Relaxed structures from a DFT study of a Ga vacancy near the interface of Al2O3 on As-terminated In0.5Ga0.5As(001)

They can include metastable forms and reference structures, such as a clean host or a free molecule. Learned potentials proposed many of the starting structures, and made any amorphous part.

A periodic cell (Al58As56Ga23H4In24O81, charge +3), relaxed in r2SCAN:
246
Lattice="11.849 0 0 0 11.7451 0 -0.5169 -0.4714 31.2563" pbc="T T T"
As 0.917 0.696 0.233
As 4.141 4.696 0.235
As 7.96 2.042 0.266
As 8.12 7.723 0.266
As 10.646 4.818 0.425
H 5.25 5.719 0.435
As 0.671 6.478 0.519
As 3.469 9.32 0.646
As 9.603 9.682 0.651
In 5.805 8.709 1.542
In 11.806 2.729 1.557
Ga 2.65 11.44 1.6
In 5.726 2.918 1.684
Ga 8.524 -0.018 1.755
Ga 2.622 5.695 1.923
Ga 9.006 5.925 1.872
In 11.698 8.594 1.882
As 4.106 1.28 3.012
As 10.088 1.369 3.12
As 7.389 4.395 3.119
As 4.193 7.181 3.19
As 7.255 10.149 3.223
As 1.412 4.083 3.31
As 1.4 10.111 3.31
As 10.14 7.276 3.522
Ga 8.691 2.816 4.566
In 5.657 11.648 4.629
Ga 2.85 2.689 4.664
In 5.723 5.701 4.684
Ga 2.817 8.622 4.665
In 11.589 11.598 4.655
In 11.714 5.623 4.762
Ga 8.659 8.739 4.763
As 1.43 1.253 6.136
As 7.326 1.342 6.08
As 4.134 10.135 6.149
As 4.171 4.177 6.154
As 10.015 4.217 6.164
As 1.46 7.163 6.155
As 7.303 7.206 6.169
As 10.043 10.168 6.211
Ga 8.672 -0.096 7.585
In 11.67 2.747 7.552
In 5.769 2.754 7.621
Ga 2.798 5.673 7.558
Ga 8.685 5.744 7.601
In 11.686 8.645 7.58
In 5.737 8.691 7.617
Ga 2.766 11.547 7.623
As 1.403 4.245 9.028
As 4.144 7.147 9.036
As 4.141 1.294 9.102
As 10.066 1.317 9.059
As 7.314 4.282 9.096
As 10.085 7.2 9.092
As 1.42 10.073 9.131
As 7.337 10.169 9.09
In 11.653 -0.158 10.514
Ga 2.721 2.774 10.476
Ga 8.707 2.801 10.466
In 11.637 5.644 10.517
Ga 2.79 8.532 10.515
Ga 8.741 8.721 10.511
In 5.737 -0.153 10.578
In 5.689 5.734 10.553
As 1.373 1.371 11.971
As 7.353 1.405 11.981
As 4.084 4.213 12.048
As 10.032 4.209 12.005
As 7.349 7.197 11.972
As 4.108 10.022 12.004
As 1.431 7.04 12.062
As 10.107 10.151 12.05
Ga 2.746 -0.148 13.308
In 6.086 9.002 13.309
Ga 8.819 0.064 13.429
Ga 8.687 5.711 13.402
In -0.17 2.843 13.498
In 5.811 2.841 13.538
In -0.169 8.591 13.492
As 2.932 5.749 13.621
As 4.204 1.178 14.741
As 1.33 10.283 14.784
As 9.989 7.127 14.876
As 7.503 10.42 14.942
As 7.314 4.443 15.033
As 10.072 1.508 15.086
As 1.394 4.285 15.058
Ga 2.812 2.467 16.236
Ga 8.776 8.774 16.245
In 11.473 -0.218 16.459
In 5.734 -0.074 16.462
Ga 8.694 3.018 16.536
In -0.231 5.924 16.54
In 5.656 5.634 16.725
Ga 2.514 9.929 16.898
As 6.475 8.027 17.416
As 4.484 3.517 17.64
As 0.685 8.216 17.647
As 1.875 0.547 17.67
H 8.472 0.452 17.817
As 7.357 1.481 17.895
As 10.455 9.544 17.93
As 4.723 9.74 17.966
As 10.056 4.564 18.236
H 0.83 7.875 19.117
Al 3.023 3.955 19.419
O 1.427 4.674 19.735
O 6.881 5.892 19.731
O 9.629 -0.199 19.761
O 0.039 1.974 19.92
Al -0.135 3.759 19.888
Al 6.927 7.851 19.871
Al 1.588 1.026 20.043
Al 8.641 5.716 19.967
O 6.98 9.622 20.117
O 4.511 0.309 20.316
Al 7.479 1.795 20.418
O 2.784 2.416 20.377
O 8.767 7.489 20.368
Al 10.442 1.084 20.514
O 9.185 2.382 20.513
O 3.842 5.161 20.505
Al 8.361 10.682 20.507
Al 5.649 10.803 20.629
O 5.999 2.79 20.711
Al 4.441 1.901 20.828
Al 5.491 5.749 20.832
O 7.134 0.148 20.98
Al 2.153 5.845 21.029
O 5.477 7.518 21.035
O 1.155 -0.146 21.229
O 2.663 7.518 21.388
O 11.171 3.879 21.606
O 8.731 4.973 21.591
O 0.408 6.394 21.574
Al 9.854 8.242 21.65
O -0.293 8.89 21.814
O 9.143 9.867 21.863
Al 9.356 3.354 22.022
Al 4.171 8.305 22.01
O 4.774 10.014 22.019
O 10.543 0.783 22.281
O 6.231 5.14 22.362
Al 1.102 7.86 22.372
Al 0.661 10.403 22.356
O 7.747 2.516 22.519
O 4.311 2.681 22.498
Al 6.109 3.35 22.456
O 2.008 4.787 22.501
Al 0.199 5.022 22.643
Al 7.911 5.913 22.926
Al 2.719 3.3 22.996
O 9.296 7.161 22.971
O 1.946 9.398 23.017
Al 9.733 10.82 23.232
Al 11.4 1.876 23.382
O 1.237 2.464 23.399
Al 4.8 10.966 23.586
O 5.88 0.764 23.692
O 10.061 3.02 23.686
O 4.123 7.7 23.707
O 11.418 10.724 23.8
O 8.473 0.031 23.98
Al 7.468 1.487 23.979
O 3.542 0.503 24.143
O 1.246 7.289 24.068
O 7.1 7.087 24.195
O 6.122 3.143 24.279
O -0.392 5.167 24.326
O 8.291 4.849 24.374
O 6.15 10.039 24.386
Al 4.648 1.908 24.486
O 9.068 9.45 24.514
Al 8.822 7.724 24.613
Al 2.593 8.56 24.56
O 3.266 3.308 24.716
Al 5.413 7.179 24.788
O 3.78 9.949 24.848
Al 9.949 4.327 24.927
Al 7.734 10.468 24.978
O -0.076 1.378 25.051
Al 6.685 4.59 25.138
Al 1.475 2.345 25.31
O 5.142 5.473 25.284
Al 0.818 6.106 25.329
Al -0.148 -0.33 25.404
Al 3.026 -0.329 25.692
O 7.901 1.655 25.783
Al 3.637 4.631 25.89
O 2.469 5.875 25.949
O 9.592 6.938 25.929
O 1.355 10.714 25.924
Al 5.341 9.837 26.005
O 2.469 1.27 26.317
O 4.968 1.935 26.282
O 0.959 3.648 26.307
O 5.349 8.077 26.319
O 2.24 8.409 26.316
O 10.291 -0.013 26.476
O 9.853 3.45 26.452
Al 9.541 1.645 26.587
O 7.135 10.242 26.608
Al 6.581 2.28 26.799
O 6.819 4.048 26.776
O 0.296 6.698 26.915
O 4.422 11.082 26.893
Al 10.574 7.528 27.253
O 11.149 9.224 27.258
Al 1.141 9.525 27.341
O 3.536 3.829 27.495
Al 2.145 6.957 27.493
Al 3.509 2.009 27.576
Al 1.099 3.628 28.039
Al 10.631 10.793 27.998
Al 5.217 7.591 28.054
O 3.845 6.491 28.243
Al 9.697 3.675 28.312
O 8.436 8.42 28.345
Al 7.712 9.979 28.272
O 9.394 1.895 28.36
Al 6.762 4.813 28.374
O 6.599 6.551 28.433
O 0.475 11.105 28.367
O 6.921 1.983 28.46
O 1.868 2.103 28.654
O 11.348 4.073 28.729
O 1.685 5.273 28.728
O 1.779 8.419 28.663
O 9.067 11.073 28.75
Al 4.764 11.181 28.664
O 8.471 4.879 28.775
O 10.346 6.726 28.844
O 4.71 9.126 28.793
O 4.474 1.302 28.922
Al 3.628 4.871 29.014
O 6.562 11.13 29.028
Al 8.449 6.825 29.102
Al 8.02 0.762 29.228
O 2.983 11.008 29.2
O 5.44 4.064 29.254
Al 1.557 0.422 29.363
Al -0.087 5.71 29.372
Al 3.063 9.245 29.591
Al 5.685 2.319 29.727
H 9.508 9.418 30.479

A periodic cell (Al58As56Ga23H4In24O81, charge +3), relaxed in r2SCAN:
246
Lattice="11.849 0 0 0 11.7451 0 -0.5169 -0.4714 31.2563" pbc="T T T"
As 0.914 0.742 0.232
As 4.149 4.75 0.238
As 7.954 2.078 0.257
As 8.116 7.759 0.268
As 10.654 4.887 0.424
H 5.255 5.78 0.416
As 0.679 6.544 0.495
As 9.596 9.724 0.644
As 3.471 9.384 0.659
In 11.81 2.788 1.537
In 5.813 8.759 1.524
Ga 2.66 11.514 1.592
Ga 8.523 0.033 1.74
In 5.736 2.982 1.669
Ga 2.624 5.769 1.901
Ga 9.008 5.982 1.875
In 11.706 8.659 1.863
As 4.115 1.355 3.01
As 10.087 1.43 3.105
As 7.396 4.449 3.123
As 4.196 7.247 3.177
As 7.253 10.206 3.211
As 1.415 4.156 3.284
As 1.402 10.186 3.3
As 10.148 7.343 3.513
In 11.593 -0.069 4.644
In 5.666 -0.033 4.614
Ga 2.863 2.789 4.638
Ga 8.695 2.866 4.564
Ga 2.824 8.701 4.642
In 11.704 5.671 4.74
In 5.716 5.761 4.666
Ga 8.661 8.806 4.743
As 1.421 1.386 6.105
As 7.325 1.401 6.08
As 1.457 7.224 6.115
As 7.3 7.265 6.147
As 4.129 10.217 6.139
As 4.177 4.25 6.163
As 10.016 4.278 6.17
As 10.042 10.237 6.19
Ga 2.788 5.765 7.526
In 11.68 8.691 7.525
Ga 2.783 -0.035 7.56
Ga 8.675 -0.04 7.576
In 5.777 2.82 7.626
In 11.677 2.839 7.59
Ga 8.651 5.785 7.59
In 5.743 8.761 7.589
As 4.148 7.186 9.041
As 1.368 10.246 9
As 4.147 1.381 9.112
As 10.06 1.379 9.057
As 1.462 4.346 9.095
As 7.306 4.335 9.123
As 10.04 7.299 9.062
As 7.335 10.226 9.069
Ga 3.074 9.014 10.148
In 11.405 5.535 10.355
In 11.647 -0.067 10.537
Ga 8.704 2.835 10.499
Ga 8.643 8.737 10.538
In 5.781 -0.064 10.568
Ga 2.774 2.84 10.563
In 5.682 5.772 10.621
As 1.375 1.413 11.991
As 7.36 1.449 12.023
As 7.314 7.237 12.013
As 4.211 10.083 11.974
As 10.035 10.21 11.982
As 10.064 4.188 12.096
As 4.104 4.261 12.158
Ga 2.79 -0.132 13.243
As 2.479 5.679 13.445
Ga 8.621 5.689 13.401
Ga 8.729 0.005 13.492
In -0.159 2.775 13.639
In 5.815 2.827 13.638
In 5.738 8.611 13.588
In 11.402 8.825 13.685
As 1.468 10.18 14.714
As 4.17 1.171 14.77
As 3.978 6.999 14.896
As 9.95 7.051 14.896
As 7.406 10.249 14.88
As 7.359 4.388 15.088
As 10.114 1.329 15.156
As 1.445 4.186 15.191
Ga 2.817 8.784 16.22
Ga 8.737 8.733 16.317
In 5.646 -0.24 16.411
Ga 2.862 2.405 16.43
In 11.543 5.752 16.538
Ga 8.705 2.893 16.551
In 5.524 5.636 16.588
In -0.112 11.451 16.564
As 6.547 7.913 17.475
As 0.741 7.966 17.483
As 2.113 0.454 17.715
As 4.594 3.471 17.734
H 8.429 0.287 17.776
As 7.316 1.321 17.834
As 4.606 9.518 17.779
As 10.613 9.44 17.898
As 10.001 4.463 18.255
H 1.104 7.718 18.93
Al 3.034 3.922 19.423
O 9.65 -0.272 19.727
O 1.428 4.638 19.732
O 6.878 5.888 19.799
O 0.018 1.93 19.912
Al -0.131 3.714 19.877
Al 6.918 7.836 19.901
Al 1.579 1.003 20.02
Al 8.629 5.699 19.979
O 6.949 9.622 20.132
O 4.593 0.294 20.291
Al 7.471 1.735 20.304
O 2.782 2.396 20.428
O 8.779 7.476 20.376
Al 10.43 1.03 20.5
O 9.158 2.32 20.513
O 3.834 5.14 20.53
Al 8.376 10.643 20.504
O 6.051 2.752 20.721
Al 5.704 10.82 20.733
Al 4.467 1.891 20.795
Al 5.477 5.741 20.867
O 7.196 0.135 21.029
Al 2.147 5.815 21.032
O 5.461 7.514 21.068
O 1.155 -0.159 21.234
O 2.652 7.492 21.401
O 11.167 3.839 21.591
O 8.745 4.943 21.595
O 0.4 6.367 21.582
Al 9.865 8.213 21.658
O -0.288 8.868 21.827
O 9.145 9.836 21.869
Al 9.347 3.309 22.017
Al 4.149 8.301 22.025
O 4.769 10.013 22.052
O 10.528 0.739 22.274
O 6.234 5.114 22.386
Al 1.098 7.832 22.383
Al 0.669 10.383 22.355
O 4.341 2.647 22.49
Al 6.14 3.316 22.463
O 1.997 4.752 22.502
O 7.776 2.529 22.599
Al 0.189 4.982 22.634
Al 2.724 3.251 22.943
Al 7.918 5.881 22.925
O 9.296 7.136 22.979
O 1.956 9.377 23.021
Al 9.739 10.802 23.229
Al 11.41 1.836 23.362
O 1.247 2.418 23.376
Al 4.797 10.955 23.618
O 5.889 0.741 23.716
O 10.09 2.992 23.677
O 4.115 7.694 23.724
O 11.424 10.706 23.805
O 8.484 0.004 24.001
Al 7.482 1.458 23.993
O 1.24 7.278 24.085
O 3.544 0.493 24.154
O 7.098 7.058 24.209
O 6.101 3.136 24.299
O -0.395 5.15 24.322
O 8.301 4.831 24.382
O 6.149 10.013 24.401
Al 4.65 1.904 24.478
O 9.069 9.423 24.521
Al 8.818 7.698 24.616
Al 2.589 8.546 24.57
O 3.252 3.291 24.691
Al 5.411 7.172 24.795
Al 9.955 4.291 24.909
O 3.775 9.94 24.869
O -0.07 1.367 25.045
Al 7.737 10.441 24.987
Al 6.681 4.591 25.126
Al 1.485 2.34 25.286
O 5.134 5.468 25.288
Al 0.818 6.075 25.331
Al -0.144 -0.337 25.403
Al 3.023 -0.332 25.702
O 7.906 1.644 25.792
Al 3.63 4.615 25.866
O 9.582 6.934 25.946
O 1.353 10.709 25.941
O 2.473 5.87 25.953
Al 5.339 9.828 26.019
O 2.461 1.267 26.319
O 4.959 1.93 26.285
O 0.963 3.648 26.289
O 5.35 8.069 26.331
O 2.235 8.405 26.327
O 9.86 3.436 26.447
O 10.297 -0.02 26.482
Al 9.545 1.634 26.586
O 7.131 10.243 26.62
Al 6.576 2.286 26.781
O 6.821 4.052 26.769
O 0.298 6.675 26.924
O 4.422 11.081 26.903
Al 10.584 7.519 27.245
O 11.149 9.215 27.267
Al 1.139 9.52 27.35
O 3.533 3.827 27.484
Al 2.152 6.953 27.489
Al 3.509 2.008 27.566
Al 1.097 3.626 28.023
Al 10.626 10.785 27.999
Al 5.219 7.589 28.064
Al 9.696 3.677 28.293
O 3.845 6.495 28.253
Al 7.7 9.99 28.285
O 9.393 1.897 28.362
O 6.917 1.988 28.445
Al 6.761 4.808 28.367
O 6.598 6.545 28.446
O 8.41 8.432 28.377
O 0.466 11.096 28.386
O 1.863 2.106 28.649
O 11.346 4.077 28.718
O 1.688 5.263 28.727
O 1.778 8.412 28.674
Al 4.76 11.188 28.67
O 8.47 4.875 28.776
O 10.337 6.731 28.839
O 4.709 9.125 28.806
O 9.062 11.081 28.753
O 4.464 1.307 28.926
Al 3.625 4.869 29
O 6.557 11.144 29.043
Al 8.442 6.825 29.094
Al 8.022 0.777 29.216
O 5.434 4.063 29.249
O 2.977 11.012 29.199
Al -0.085 5.719 29.344
Al 1.552 0.429 29.353
Al 3.06 9.249 29.591
Al 5.686 2.321 29.708
H 9.493 9.451 30.47

A periodic cell (Al58As56Ga23H4In24O81, charge +3), relaxed in r2SCAN:
246
Lattice="11.849 0 0 0 11.7451 0 -0.5169 -0.4714 31.2563" pbc="T T T"
As 0.92 0.694 0.227
As 4.136 4.683 0.219
As 7.959 2.045 0.265
As 8.116 7.712 0.264
As 10.632 4.802 0.41
H 5.241 5.706 0.437
As 0.657 6.461 0.497
As 3.464 9.311 0.638
As 9.596 9.673 0.641
In 11.794 2.719 1.541
In 5.803 8.698 1.52
Ga 2.646 11.426 1.587
Ga 8.514 -0.027 1.733
In 5.718 2.905 1.66
Ga 2.613 5.678 1.893
Ga 9.003 5.912 1.863
In 11.69 8.577 1.86
As 4.108 1.259 3
As 10.079 1.352 3.103
As 7.381 4.38 3.102
As 4.182 7.163 3.16
As 7.252 10.134 3.207
As 1.408 4.07 3.287
As 1.391 10.092 3.295
As 10.134 7.267 3.514
Ga 8.678 2.795 4.538
Ga 2.838 2.664 4.631
Ga 2.801 8.586 4.634
In 5.655 11.621 4.614
In 11.574 11.576 4.632
In 11.726 5.619 4.733
In 5.724 5.702 4.652
Ga 8.649 8.729 4.752
As 1.418 1.236 6.111
As 7.325 1.318 6.063
As 4.166 4.167 6.106
As 10.022 4.206 6.118
As 4.126 10.082 6.117
As 1.451 7.151 6.16
As 7.29 7.193 6.163
As 10.037 10.152 6.2
In 11.644 2.725 7.521
Ga 2.806 5.637 7.515
In 5.746 2.743 7.561
Ga 8.718 5.739 7.554
In 11.658 8.624 7.587
In 5.712 8.659 7.63
Ga 2.733 11.48 7.56
Ga 8.664 11.625 7.574
As 4.166 1.207 9.012
As 10.063 1.298 9.048
As 7.374 4.204 9.024
As 1.373 4.27 9.017
As 4.074 7.106 9.083
As 10.057 7.183 9.101
As 1.402 10.061 9.113
As 7.325 10.153 9.075
Ga 2.459 2.459 10.145
In 6.019 5.969 10.297
Ga 8.77 2.801 10.494
Ga 8.71 8.721 10.538
In 11.641 11.572 10.519
In 11.626 5.678 10.564
Ga 2.767 8.587 10.573
In 5.745 11.562 10.592
As 1.366 1.384 11.995
As 7.379 1.388 11.954
As 10.063 4.2 12.039
As 4.174 10.027 11.986
As 10.075 10.159 12.046
As 1.35 7.144 12.087
As 7.332 7.261 12.078
Ga 2.796 -0.172 13.258
Ga 8.689 5.7 13.413
Ga 8.768 -0.013 13.482
As 2.769 5.604 13.459
In -0.182 2.836 13.604
In 5.712 8.664 13.633
In 11.623 8.671 13.561
In 6.102 2.631 13.829
As 4.085 1.318 14.723
As 1.372 10.322 14.78
As 9.92 7.177 14.894
As 7.371 10.329 14.89
As 3.903 7.152 14.969
As 10.102 1.395 15.148
As 1.346 4.362 15.138
As 7.362 4.495 15.122
Ga 8.719 8.829 16.319
Ga 2.756 8.966 16.273
In 5.6 -0.108 16.394
Ga 2.786 2.602 16.398
In 11.468 5.881 16.548
In -0.145 -0.186 16.608
Ga 8.721 2.964 16.575
In 5.463 5.751 16.605
As 6.524 8.011 17.487
As 0.708 8.063 17.52
As 2.088 0.627 17.697
As 4.574 3.556 17.705
H 8.395 0.338 17.755
As 7.307 1.395 17.834
As 4.602 9.65 17.799
As 10.578 9.531 17.922
As 10 4.528 18.268
H 1.053 7.805 18.97
Al 3.032 3.969 19.428
O 9.625 -0.204 19.729
O 1.426 4.685 19.737
O 6.869 5.933 19.794
O 0.014 1.985 19.932
Al -0.134 3.767 19.885
Al 6.909 7.883 19.905
Al 1.583 1.07 20.029
Al 8.617 5.742 19.986
O 6.944 9.666 20.144
O 4.57 0.342 20.302
Al 7.469 1.786 20.315
O 8.769 7.518 20.38
Al 10.424 1.083 20.504
O 9.156 2.375 20.515
O 2.783 2.46 20.465
O 3.833 5.181 20.537
Al 8.364 10.693 20.508
O 6.041 2.803 20.72
Al 5.686 10.861 20.721
Al 4.465 1.934 20.816
Al 5.474 5.783 20.87
O 7.177 0.183 21.021
Al 2.144 5.857 21.038
O 5.455 7.556 21.07
O 1.161 -0.118 21.22
O 2.648 7.534 21.399
O 11.16 3.892 21.597
O 8.734 4.987 21.601
O 0.397 6.408 21.587
Al 9.861 8.258 21.656
O -0.289 8.912 21.821
O 9.145 9.883 21.865
Al 9.345 3.357 22.022
Al 4.144 8.342 22.026
O 4.762 10.052 22.048
O 10.527 0.779 22.274
Al 0.675 10.426 22.345
O 6.23 5.158 22.39
Al 1.094 7.874 22.382
O 4.348 2.685 22.507
Al 6.141 3.361 22.467
O 1.995 4.794 22.509
O 7.773 2.564 22.592
Al 0.188 5.026 22.641
Al 2.721 3.285 22.934
Al 7.916 5.925 22.933
O 9.3 7.177 22.979
O 1.957 9.416 23.017
Al 9.744 10.846 23.224
Al 11.408 1.873 23.366
O 1.245 2.451 23.37
Al 4.8 10.989 23.614
O 5.89 0.773 23.713
O 10.086 3.029 23.68
O 4.113 7.724 23.721
O 11.43 10.746 23.797
O 8.484 0.042 23.996
Al 7.479 1.495 23.993
O 1.236 7.319 24.085
O 3.544 0.523 24.151
O 7.102 7.1 24.208
O 6.11 3.165 24.301
O -0.394 5.184 24.33
O 8.301 4.868 24.387
O 6.153 10.048 24.397
Al 4.65 1.936 24.473
O 9.077 9.462 24.518
Al 8.826 7.738 24.618
Al 2.59 8.582 24.567
O 3.248 3.318 24.689
Al 5.411 7.199 24.789
Al 9.955 4.325 24.918
O 3.78 9.97 24.864
O -0.066 1.399 25.044
Al 7.741 10.476 24.981
Al 6.684 4.617 25.134
Al 1.492 2.368 25.283
O 5.137 5.494 25.287
Al 0.818 6.116 25.332
Al -0.138 -0.306 25.399
Al 3.027 -0.306 25.698
O 7.906 1.667 25.795
Al 3.629 4.64 25.864
O 2.472 5.896 25.95
O 9.59 6.967 25.944
O 1.357 10.731 25.931
Al 5.344 9.853 26.014
O 2.463 1.29 26.319
O 4.963 1.953 26.281
O 0.968 3.666 26.293
O 5.35 8.095 26.325
O 2.242 8.43 26.324
O 10.304 0.007 26.48
O 9.859 3.461 26.452
Al 9.547 1.659 26.587
O 7.139 10.259 26.615
Al 6.578 2.305 26.788
O 6.821 4.071 26.773
O 0.302 6.703 26.931
O 4.425 11.102 26.901
Al 10.583 7.547 27.253
O 11.154 9.24 27.269
Al 1.143 9.544 27.345
O 3.539 3.847 27.48
Al 2.158 6.979 27.485
Al 3.515 2.027 27.564
Al 1.103 3.638 28.025
Al 10.637 10.812 27.998
Al 5.224 7.608 28.056
Al 9.7 3.693 28.303
O 3.849 6.513 28.251
Al 7.711 10.002 28.278
O 9.396 1.912 28.362
Al 6.765 4.828 28.368
O 6.603 6.565 28.434
O 8.424 8.444 28.373
O 0.48 11.12 28.375
O 6.92 2.008 28.454
O 1.871 2.12 28.655
O 11.353 4.094 28.715
O 1.697 5.278 28.725
O 1.782 8.434 28.667
Al 4.768 11.203 28.667
O 8.474 4.895 28.774
O 10.345 6.746 28.844
O 4.719 9.143 28.8
O 9.071 11.093 28.751
O 4.471 1.323 28.921
Al 3.627 4.884 28.996
O 6.566 11.157 29.033
Al 8.448 6.836 29.092
Al 8.023 0.786 29.214
O 2.991 11.024 29.211
O 5.44 4.084 29.252
Al -0.072 5.735 29.332
Al 1.565 0.44 29.358
Al 3.07 9.259 29.587
Al 5.684 2.34 29.714
H 9.494 9.405 30.467

A periodic cell (Al58As56Ga23H4In24O81, charge +1), relaxed in r2SCAN:
246
Lattice="11.849 0 0 0 11.7451 0 -0.5169 -0.4714 31.2563" pbc="T T T"
As 0.922 0.701 0.224
As 4.139 4.686 0.218
As 7.962 2.049 0.258
As 8.117 7.717 0.257
As 10.63 4.792 0.411
H 5.249 5.704 0.438
As 0.652 6.46 0.515
As 3.456 9.31 0.635
As 9.599 9.675 0.647
In 11.795 2.716 1.568
In 5.784 8.691 1.556
Ga 2.638 11.425 1.606
In 5.719 2.898 1.69
Ga 8.52 11.716 1.754
Ga 2.612 5.675 1.911
Ga 8.995 5.905 1.864
In 11.683 8.575 1.893
As 4.096 1.263 3.012
As 10.08 1.349 3.119
As 7.379 4.379 3.119
As 4.179 7.148 3.185
As 7.248 10.136 3.214
As 1.409 4.071 3.305
As 1.388 10.093 3.312
As 10.126 7.248 3.521
Ga 8.683 2.792 4.577
In 5.648 11.626 4.638
Ga 2.84 2.676 4.676
In 5.7 5.668 4.696
Ga 2.802 8.592 4.671
In 11.578 11.58 4.672
In 11.709 5.602 4.775
Ga 8.644 8.713 4.769
As 1.415 1.246 6.135
As 7.318 1.319 6.08
As 4.122 10.102 6.135
As 4.164 4.143 6.175
As 10.017 4.184 6.162
As 1.45 7.138 6.168
As 7.275 7.185 6.157
As 10.028 10.143 6.209
In 11.671 2.734 7.597
Ga 2.786 5.644 7.591
Ga 8.655 5.704 7.583
In 11.661 8.615 7.603
In 5.719 8.666 7.638
Ga 2.746 11.516 7.61
Ga 8.657 11.619 7.605
In 5.75 2.697 7.657
As 4.152 1.178 9.101
As 10.056 1.286 9.068
As 1.413 4.218 9.072
As 7.309 4.244 9.084
As 4.126 7.134 9.053
As 10.007 7.183 9.057
As 1.399 10.069 9.114
As 7.32 10.146 9.098
Ga 2.793 2.697 10.476
Ga 8.707 2.78 10.492
In 11.598 5.691 10.486
Ga 2.818 8.598 10.532
In 11.649 11.569 10.549
In 5.749 5.764 10.554
Ga 8.677 8.679 10.555
In 5.718 11.486 10.672
As 1.388 1.333 11.996
As 7.33 1.372 11.982
As 4.186 4.154 11.984
As 10.069 4.179 11.996
As 1.352 7.17 12.005
As 7.298 7.238 12.038
As 4.179 9.896 12.122
As 10.081 10.121 12.051
As 1.962 4.887 12.798
Ga 8.653 5.662 13.344
Ga 2.757 11.513 13.303
Ga 8.676 -0.082 13.436
In 11.604 2.725 13.571
In 5.845 2.816 13.591
In 11.602 8.589 13.575
In 5.595 8.307 13.816
As 4.168 1.174 14.74
As 1.352 10.237 14.833
As 7.336 10.183 14.817
As 9.901 7.103 14.901
As 7.27 4.517 15.026
As 9.939 1.397 15.08
As 1.323 4.195 15.164
In 5.271 6.185 15.915
In 5.759 -0.143 16.338
Ga 2.9 2.502 16.321
Ga 8.667 8.763 16.313
In 11.467 -0.232 16.458
Ga 8.652 3.076 16.481
In -0.263 5.939 16.522
Ga 2.546 9.935 16.984
As 4.484 3.965 17.425
As 6.472 7.978 17.531
As 1.872 0.555 17.668
As 0.68 8.206 17.666
H 8.405 0.489 17.772
As 7.292 1.522 17.781
As 10.447 9.537 17.927
As 4.814 9.787 18.01
As 10.059 4.575 18.245
H 0.785 7.818 19.131
Al 3.059 4.045 19.31
O 9.613 -0.153 19.741
O 1.445 4.713 19.737
O 6.931 5.913 19.808
O 0.051 2.001 19.918
Al -0.111 3.79 19.872
Al 6.957 7.852 19.914
Al 1.623 1.065 20.019
Al 8.683 5.736 19.977
Al 7.459 1.798 20.229
O 7.001 9.614 20.191
O 2.836 2.484 20.269
O 4.473 0.344 20.372
O 8.818 7.509 20.382
Al 10.433 1.127 20.485
O 9.146 2.399 20.509
O 3.859 5.178 20.516
Al 8.357 10.711 20.494
Al 5.616 10.804 20.549
O 6.033 2.809 20.704
Al 4.45 1.954 20.813
Al 5.51 5.759 20.838
O 7.113 0.188 20.887
Al 2.172 5.861 21.021
O 5.488 7.523 21.072
O 1.196 -0.078 21.251
O 2.671 7.538 21.391
O 11.194 3.875 21.606
O 8.779 4.998 21.613
O 0.409 6.422 21.579
Al 9.879 8.283 21.644
O -0.265 8.931 21.805
O 9.175 9.918 21.853
Al 9.349 3.359 22.023
Al 4.184 8.326 22.005
O 4.774 10.034 22.001
O 10.547 0.819 22.263
Al 0.695 10.442 22.34
O 6.253 5.154 22.383
Al 1.115 7.888 22.362
O 4.324 2.721 22.484
Al 6.148 3.361 22.452
O 2.015 4.834 22.517
O 7.782 2.583 22.604
Al 0.2 5.045 22.632
Al 7.936 5.936 22.92
Al 2.746 3.354 22.99
O 9.316 7.2 22.974
O 1.968 9.43 23.011
Al 9.767 10.892 23.195
Al 11.437 1.917 23.344
O 1.275 2.497 23.38
Al 4.816 11 23.55
O 5.899 0.796 23.695
O 10.098 3.046 23.686
O 4.129 7.731 23.712
O 11.441 10.763 23.782
O 8.496 0.062 23.98
Al 7.488 1.512 23.989
O 3.559 0.538 24.135
O 1.254 7.336 24.069
O 7.116 7.115 24.199
O 6.101 3.18 24.293
O -0.381 5.202 24.325
O 8.31 4.885 24.389
O 6.166 10.068 24.365
Al 4.665 1.942 24.479
Al 2.61 8.596 24.549
O 9.095 9.48 24.511
Al 8.841 7.757 24.608
O 3.279 3.342 24.716
Al 5.429 7.215 24.78
O 3.798 9.986 24.837
Al 9.965 4.346 24.918
O -0.041 1.408 25.016
Al 7.754 10.487 24.952
Al 6.692 4.627 25.123
Al 1.501 2.375 25.29
O 5.151 5.516 25.292
Al 0.827 6.148 25.316
Al -0.125 -0.291 25.383
Al 3.045 -0.296 25.678
O 7.913 1.683 25.791
Al 3.65 4.666 25.886
O 2.473 5.903 25.945
O 9.602 6.982 25.935
O 1.371 10.745 25.914
Al 5.356 9.874 25.981
O 2.482 1.298 26.313
O 4.977 1.958 26.284
O 0.973 3.665 26.302
O 5.363 8.117 26.312
O 2.262 8.444 26.31
O 10.325 0.034 26.471
O 9.869 3.479 26.453
Al 9.553 1.679 26.586
O 7.153 10.274 26.587
Al 6.589 2.317 26.792
O 6.826 4.083 26.766
O 0.31 6.735 26.908
O 4.435 11.108 26.887
Al 10.59 7.564 27.25
O 11.166 9.259 27.258
Al 1.16 9.559 27.331
O 3.548 3.86 27.491
Al 2.158 6.99 27.482
Al 3.524 2.037 27.569
Al 1.115 3.655 28.03
Al 5.229 7.625 28.044
Al 10.654 10.832 27.988
O 3.858 6.522 28.235
Al 9.711 3.706 28.312
O 8.447 8.453 28.345
Al 7.729 10.012 28.251
O 9.407 1.925 28.36
Al 6.775 4.847 28.36
O 6.61 6.584 28.419
O 0.498 11.138 28.36
O 6.933 2.02 28.454
O 1.884 2.132 28.653
O 11.365 4.104 28.72
O 1.698 5.305 28.719
O 1.793 8.451 28.654
O 9.082 11.106 28.732
Al 4.778 11.207 28.656
O 8.484 4.914 28.761
O 10.362 6.758 28.839
O 4.722 9.155 28.794
O 4.488 1.331 28.917
Al 3.641 4.901 29.009
O 6.578 11.158 29.008
Al 8.46 6.856 29.097
Al 8.03 0.792 29.22
O 5.456 4.1 29.247
O 3.002 11.037 29.203
Al 1.575 0.451 29.366
Al -0.071 5.739 29.364
Al 3.076 9.272 29.592
Al 5.697 2.353 29.725
H 9.509 9.415 30.476
